Within mBJ, TaNb2VO10 (space group P-4, no. 81) (-3.6% (001) biaxial strain, out-of-plane dimension fixed) is found to have a theoretical energy gap of 3.00 eV.

Al2TaNbO8 (space group Cm, no. 8) was studied in GGA-PBEsol, where its lowest optical phonon frequency at Γ (imaginary shown as negative) equals 106.5 cm-1.

Within GGA-PBEsol, K2La2Si3O10 (space group I4/mmm, no. 139) is found to have a volume per atom of 11.4 Å³/atom.

Within PBE+U, Gd2AuSi3 (space group Fmmm, no. 69) is found to have a maximum atom-resolved spin moment of 6.930 Bohr magnetons.

trimolybdenum silicide (space group Fm-3m, no. 225) was studied in r²SCAN, where its mean density of states in a window of roughly ±0.2 eV centred on EF equals 0.664 states/eV per atom and its mean Fermi speed equals 4.850 10⁵ m/s.

Within MACE-MPA-0 (machine-learned potential), ordered Ga0.75In0.25N (space group I4/mmm, no. 139) (keeping the Sc3InN4 lattice) (remark: without LO-TO splitting) is found to have a highest-frequency Γ mode without LO–TO splitting of 473 cm-1.

Measurements on Si3N4 (amorphous) find an electron mass of 0.5 m_e (film, approximate value). Within GFN1-xTB (tight binding), beta-trisilicon tetranitride (space group P63/m, no. 176) ([11-20]–[1-100] shear strain: +3%) is found to have a me* of 1.28 m₀.

Within GGA-PBE, Ba3Ni4Pb4 (space group I-43m, no. 217) is found to have a volume per atom of 25.8 Å³/atom.